{"formula": "CrRh7", "sg": "Fm-3m", "xc": "DFT (r2SCAN)", "average DOS within approximately ±0.4 eV of the Fermi level [states/eV per atom]": 1.100, "electron spin polarization in an energy window around EF [%]": 15.49, "highest spin magnetic moment among all atomic sites [μ_B]": 3.001}
{"formula": "NbW2Mo(110) surface", "sg": "Fm-3m", "case": "film thickness 6.7 Å", "xc": "r2SCAN+SOC", "work function [eV]": 4.73}
{"formula": "Co2GaGe", "sg": "Fm-3m", "case": "neutral Ga vacancy, 32-site supercell", "xc": "DFT (LDA)", "average DOS within approximately ±0.4 eV of the Fermi level [states/eV per atom]": 0.668, "electron spin polarization in an energy window around EF [%]": 11.18, "M_tot per cell [μ_B]": 6.538, "highest spin magnetic moment among all atomic sites [μ_B]": 0.436}
{"formula": "Ca3Cu6As3Sb2P", "sg": "P31m", "xc": "MACE-MPA-0 (machine-learned potential)", "remark": "doubtful: the cell and its end members may not have kept one structure", "alloy formation enthalpy from the P3m1 parent compounds CaCu2AsSb and CaCu2AsP [meV atom⁻¹]": -1.35}
{"formula": "Sr4HfO6", "sg": "R-3c", "case": "neutral Sr vacancy (8-fold site), 44-atom supercell, elemental reference states", "xc": "AM05", "remark": "doubtful: it includes the strain energy of another functional's geometry", "formation energy E_f [eV]": 7.97}
{"formula": "Mg3Zn3Se5O", "sg": "R32", "xc": "DFT (r2SCAN)", "atomic volume [Å³ per atom]": 21.6}
{"formula": "LiIn2BiS2", "sg": "I-4m2", "xc": "optB88-vdW", "atomic volume [Å³ per atom]": 28.0}
{"formula": "IrNi3CuAl5(110) surface", "sg": "P4mm", "case": "film thickness 6.2 Å", "xc": "DFT (r2SCAN)", "surface energy σ [J/m^2]": 1.71}
{"formula": "BaPbOsO6", "sg": "P312", "case": "neutral Ba self-interstitial, 27-site supercell", "xc": "evGW@r2SCAN", "remark": "doubtful", "calculated widest gap in the density of states around EF [eV]": 1.330, "calculated HOMO-LUMO gap [eV]": 1.330}
{"formula": "Mn3Co4Pt", "sg": "P-4m2", "case": "substitutional Ga on the Co site (site 3 of 3), site fraction 1/16", "xc": "DFT (PBEsol)", "remark": "doubtful", "substitution energy E_sub [eV]": -0.34}
{"formula": "Sc8Co6GaGe", "sg": "I4/mmm", "xc": "MACE-MPA-0 (machine-learned potential)", "shear modulus (VRH average) [GPa]": 45.13, "E_VRH [GPa]": 118.1, "frequency of the highest optical mode at Γ in the computed cell [1/cm]": 258.8, "alloy formation enthalpy from the P4/mmm parent compounds Sc4Co3Ga and Sc4Co3Ge [meV atom⁻¹]": -0.346, "Poisson's ratio (Voigt–Reuss–Hill average)": 0.308, "speed of sound (longitudinal, polycrystalline) [km/s]": 5.438}
{"formula": "Ag2In2Sn(100) surface", "sg": "P4/mbm", "case": "film thickness 4.1 Å", "xc": "DFT (PBEsol)", "⟨dNN⟩ [Å]": 2.968, "geometric slab thickness excluding atomic radii [Å]": 2.390, "closest atom–atom distance [Å]": 2.897}
{"formula": "Co4NiCu2", "sg": "R3m", "case": "Ir substituting for Co (next to 6 Co, 3 Cu and 3 Ni), 25% Ir", "xc": "DFT (LDA)", "average DOS within approximately ±0.4 eV of the Fermi level [states/eV per atom]": 1.169, "electron spin polarization in an energy window around EF [%]": -45.63, "M_tot per cell [μ_B]": 5.546, "highest spin magnetic moment among all atomic sites [μ_B]": 1.654}
{"formula": "TiNbSi", "sg": "P31m", "xc": "optB88-vdW", "average DOS within approximately ±0.4 eV of the Fermi level [states/eV per atom]": 0.799}
{"formula": "Au3Ag", "sg": "Cmmm", "case": "neutral Ag self-interstitial, Au-rich limit, 32-atom supercell", "xc": "SCAN+rVV10", "remark": "doubtful: it includes the strain energy of another functional's geometry", "formation energy E_f [eV]": 2.92}
{"formula": "Nb5Pd4As4(110) surface", "sg": "I4/m", "case": "film thickness 14.8 Å", "xc": "DFT (PBEsol)", "work function [eV]": 4.27}
{"formula": "YbGd2In3", "sg": "P-3m1", "xc": "mBEEF", "remark": "4f moments left out", "average DOS within approximately ±0.4 eV of the Fermi level [states/eV per atom]": 0.596, "electron spin polarization in an energy window around EF [%]": 5.50, "highest spin magnetic moment among all atomic sites [μ_B]": 7.012}
{"formula": "NiBi2F8", "case": "substitutional Hf on the Bi site in a sheet, site fraction 1/6", "xc": "HISS", "remark": "not the ground state", "ionization potential (IP) [eV]": 5.90}
{"formula": "Pd3Nb6S16Br2", "sg": "P1", "case": "distant dopant pair", "xc": "HISS", "average DOS within approximately ±0.4 eV of the Fermi level [states/eV per atom]": 0.168}
{"formula": "SnGe4S2Te3", "sg": "R3m", "xc": "DFT (PBEsol)", "remark": "without LO-TO splitting", "highest-frequency Γ mode without LO–TO splitting [1/cm]": 231}
{"formula": "IrIn2O6", "sg": "Pnnm", "xc": "DFT (PBEsol)", "atomic volume [Å³ per atom]": 13.2}
{"formula": "Ti4Ir3", "sg": "P-1", "xc": "DFT (PBEsol)", "bulk modulus B0 [GPa]": 225}
{"formula": "WPt", "sg": "Amm2", "case": "substitutional Co on the Pt site (next to 4 Pt and 8 W), site fraction 1/18", "xc": "hybrid DFT (HSE06)", "average DOS within approximately ±0.4 eV of the Fermi level [states/eV per atom]": 0.405}
{"formula": "lanthanum phosphate", "sg": "P6222", "case": "substitutional Ge on the P site, site fraction 1/6", "xc": "DFT (r2SCAN)", "M_tot per cell [μ_B]": 1, "highest spin magnetic moment among all atomic sites [μ_B]": 0.121}
{"formula": "ordered Ga0.125Al0.875Sb0.25As0.75", "sg": "Pmm2", "xc": "SevenNet-l3i5 (machine-learned potential)", "enthalpy of formation [eV atom⁻¹]": -0.37}
{"formula": "vacancy-ordered double perovskite rubidium hexabromostannate", "sg": "Fm-3m", "xc": "r2SCAN+D3(BJ)-ATM", "atomic volume [Å³ per atom]": 33.6}
{"formula": "YPd2Ga", "case": "(100) film, ~7 Å thick, outermost Ga replaced by Al", "xc": "DFT (PBEsol)", "work function [eV]": 4.38}
{"formula": "Au5SiSb", "sg": "P4/mmm", "case": "neutral Sb vacancy, 28-atom supercell, elemental reference states", "xc": "PET-OMat-S (machine-learned potential)", "formation energy E_f [eV]": 0.15}
{"formula": "BaMnFeAs2(100) surface", "sg": "I-4m2", "case": "film thickness 3.9 Å", "xc": "hybrid DFT (HSE06)", "remark": "doubtful", "work function [eV]": 4.07}
{"formula": "CsHSe(11-20) surface", "sg": "R3m", "case": "film thickness 14.0 Å", "xc": "sX-LDA", "electron affinity [eV]": 1.86}
{"formula": "Ga3BN2P2(11-20) surface", "sg": "P3m1", "case": "film thickness 8.3 Å", "xc": "MGGAC", "electron affinity [eV]": 4.02}
{"formula": "C14 TaCo2", "sg": "P63/mmc", "case": "Zr substituting for Co (site 1 of 2), 1 in 24", "xc": "HSE12s", "average DOS within approximately ±0.4 eV of the Fermi level [states/eV per atom]": 0.449, "electron spin polarization in an energy window around EF [%]": 18.37, "M_tot per cell [μ_B]": 53.82, "highest spin magnetic moment among all atomic sites [μ_B]": 2.454}